Calculated properties

Task: estimate the v2-sregTM result for Au5Ag4Al (space group P4/mmm, no. 123).
Answer: density of states within about 0.2 eV of the Fermi level 0.268 states/eV per atom

Task: estimate the GGA-PBEsol result for Pt2Zn4AlSi (space group P-6m2, no. 187).
Answer: density of states within about 0.2 eV of the Fermi level 0.162 states/eV per atom, shear modulus (Hill average) 53.37 GPa, Young's modulus (Hill average) 142.5 GPa, elastic constant C11 255.4 GPa, elastic constant C12 148.8 GPa and elastic constant C13 58.06 GPa